Calculated properties

At the hybrid DFT (HSE06) level, a pair made of carbon at the silicon position and copper at an interstitial site (C<sub>Si</sub>–Cu<sub>i</sub>) in α-quartz SiO<sub>2</sub> (in its lowest form at each charge) (remark: the supercell may bias an open shell's anisotropy; not checked against measurements) shows a thermodynamic transition level ε(+2/+1) relative to the valence band maximum at a hydrostatic volumetric strain of -1.5% of 1.999 eV, a thermodynamic transition level ε(+2/+1) relative to the valence band maximum at a hydrostatic volumetric strain of +1.5% of 2.095 eV, a thermodynamic transition level ε(+2/+1) relative to the valence band maximum under -2% biaxial strain in the (001) plane of 1.931 eV, a defect level E(+2/+1) − E<sub>v</sub> in the most stable orientation, uniaxially stressed along [100] to -1% strain of 2.027 eV and a defect level E(+2/+1) − E<sub>v</sub> in the most stable orientation, uniaxially stressed along [100] to +1% strain of 2.057 eV.
According to ωB97M-V//r2SCAN+rVV10, SiH2Cl2 adsorbed on bare GaN(10-10) (coverage 1.01 per nm², intact) (remark: not checked against measurements; at best metastable, as a reacted form is lower in r2SCAN+rVV10) has an adsorption energy (negative if bound) of -0.80 eV.
According to DFT (r2SCAN), migration of the Ge<sub>Si</sub>–V<sub>Si</sub> pair in 4H-SiC (path: the lowest for long-range travel, charge 0) (remark: a rival form or path lies close; the pair may not be bound; the supercell may bias an open shell's anisotropy; not checked against measurements) has a lowest eigenvalue of the saddle-point elastic dipole tensor relative to the orientation-averaged ground state (positive for lattice expansion) of 4.9 eV, a middle principal value of the elastic dipole difference between the transition state and the orientational average of the ground state, positive for expansion of 8.5 eV and a max. principal value of the migration dipole tensor, transition state minus orientational average of the ground state (> 0 for expansion) of 31.0 eV.
At the optB88-vdW//rev-vdW-DF2 level, the CH<sub>3</sub>N(CH)CH adsorbate on the Al/Ir-terminated IrAl(110) facet (remark: the same calculation in rev-vdW-DF2 missed its lab check) shows a ΔE<sub>f</sub> (vs. CH<sub>4</sub>(g), NH<sub>3</sub>(g), H<sub>2</sub>(g)) of 2.83 eV.